Simulation summary

non-SCC DFTB (tight binding) predicts that low quartz (SiO$_2$) has a ΔE relative to P1 of -26.71 meV per atom. DFT (PBEsol) gives tetragonal WO$_3$ [P4/ncc, No. 130] (remark: doubtful: it includes the strain energy of another functional's geometry) a ΔE relative to P1 of -36.76 meV per atom.